DFT results

formula  space group  case  theory  remark  result
Pb4CdS5  I4/m  (001) surface, 5.9 Å film  TM  -  E<sub>vac</sub> − E<sub>CBM</sub> 2.78 eV
BaCaZn<sub>2</sub>Ga<sub>2</sub>  P-3m1  Tl on the Ga site (Tl<sub>Ga</sub>), 1 in every 8 substituted  DFT (r2SCAN)  -  DOS within ~0.4 eV of E<sub>F</sub> 0.448 states/eV per atom
Zr4CoPt  P4/mcc  -  hybrid DFT (HSE06)  doubtful: it includes the strain energy of another functional's geometry  ΔH<sub>f</sub> -0.44 eV/atom
Sc<sub>2</sub>NbZn (110) surface  P4/mmm  slab thickness = 8.7 Å  rVV10  -  E<sub>vac</sub> − E<sub>F</sub> 3.99 eV